DFT results

Within rev-vdW-DF2, NiCl adsorbed on Al/Ni-terminated NiAl(110) precovered with 12.8 H per nm² (0.94 nm² cell) is found to have a d(Ni_ads–Al_surf), shortest of 2.40 Å, a shortest Ni_ads–Ni_surf distance of 2.40 Å, a d(Cl_ads–Al_surf), shortest of 2.48 Å and an intramolecular Ni–Cl bond length of the adsorbed species of 2.22 Å.